Calculated properties

Crystal  Space group  Method  Result
Sr$_2$MgIn$_3$Al$_4$  P-4m2, tetragonal  DFT-r2SCAN  density of states at the Fermi energy 0.21 per eV per atom
Fe$_6$Zn$_2$C  P4/mmm, tetragonal  DFT-r2SCAN  L* value 78; redness (a*) 4; yellowness (b*) 5; chroma (C*$_{ab}$) 6